Q: What does DFT-HSE06 give for Co4Cu5 (space group I4/mmm)?
A: The density of states within about 0.2 eV of the Fermi level is 0.277 states/eV per atom, the spin polarisation near the Fermi level is -13.40 % and the largest spin moment on one atom is 2.045 μB.

Q: What does DFT (LDA) give for Sn3CSi (space group R3m)?
A: The density of states within about 0.2 eV of the Fermi level is 0.229 states/eV per atom.

Task: estimate the DFT-PBEsol result for Sc4AsSe3 (space group Cmmm) (+1% biaxial strain in the (001) plane).
Answer: density of states within about 0.2 eV of the Fermi level 0.470 states/eV per atom, energy relative to the unstrained cell 1.903 meV/atom and mean in-plane stress, positive in tension 1.554 GPa

Q: What does DFT-PBEsol give for Pd6GeSi2 (space group P-6)?
A: The density of states within about 0.2 eV of the Fermi level is 0.209 states/eV per atom, the shear modulus (Hill average) is 57.78 GPa, the Young's modulus (Hill average) is 157.4 GPa, the elastic constant C11 is 261.8 GPa, the elastic constant C12 is 163.7 GPa and the elastic constant C13 is 168.3 GPa.